Calculated properties

Compound; Symmetry; Method; Remark; Mixing enthalpy with respect to Fm-3m BaTiF6 and Fm-3m CaTiF6 [meV atom⁻¹]
orthorhombic Ba2CaTi3F18; No. 71; r2SCAN; -; 12.70
BaCa2Ti3F18; Immm; r2SCAN; doubtful: the cell and its end members may not have kept one structure; 18.13